Calculations on ordered Sn0.375Ge0.625S (space group Cm) (Cm order with 38% unlike pairs) with GGA-PBEsol yield a total energy with respect to the Cm configuration with 25% unlike-atom pairs of 0.091 meV atom⁻¹.